DFT results

## Fe$_{2}$GeO$_{5}$ (P$\bar{1}$), ion: H, by: interstitial, directions: 3
a learned potential (on structures that it relaxed and DFT didn't) results
migration barrier for interstitial H in all three directions, by a learned potential: 0.987 eV